Crystal & Space group & System & Theory & Density of states within about 0.2 eV of the Fermi level [states/eV per atom] \\
\hline
intermetallic CoNiCuAl$_{2}$ & P3m1, #156 & under 3 GPa & HLE17 & 0.517 \\